Computed values

We ran DFT-r2SCAN on the Mg3O4Zn (100) surface [Imm2] (5.2 Å film) and found that its electron affinity (EA) is 2.48 eV.
When the AsTe2Tl (11-20) surface [R3m] (10.4 Å film) is calculated with DFT-PBEsol, the electron affinity (EA) is 3.93 eV.
We ran rVV10 on a sheet of silver tricyanomethanide [Ima2] (2 layers) and found that its electron affinity (EA) is 2.87 eV.
When the Ba2MnO6Po (110) surface [Fm-3m] (5.8 Å film) is calculated with vdW-DF-C09 (remark: not the ground state), the electron affinity (EA) is 3.02 eV.
We ran BEEF-vdW on the Na2PtTe2 (010) surface [Cmc2_1] (11.4 Å film) and found that its electron affinity (EA) is 4.12 eV.
We ran BEEF-vdW on a sheet of Pt3S2Se3Te [Cm] (3 layers) (remark: doubtful) and found that its electron affinity (EA) is 4.57 eV.
When the LiO2RbZn (100) surface [C2/m] (14.3 Å film) is calculated with DFT-r2SCAN, the electron affinity (EA) is 0.80 eV.
When the GaInS2 (010) surface [P2_1/m] (5.5 Å film) is calculated with DFT-HSE06, the electron affinity (EA) is 3.15 eV.
When the Se2SmTl (11-20) surface [R-3m] (4.2 Å film) is calculated with DFT-r2SCAN, the electron affinity (EA) is 4.99 eV.
When the AsCdPSr2 (110) surface [Cmc2_1] (12.6 Å film) is calculated with r²SCAN+D4, the electron affinity (EA) is 1.95 eV.
We ran DFT-r2SCAN on the AgCaLaSe3 (010) surface [P2_1/m] (8.3 Å film) and found that its electron affinity (EA) is 3.58 eV.
When a sheet of NbOBr2 [C2] (2 layers) is calculated with mTASK, the electron affinity (EA) is 4.35 eV.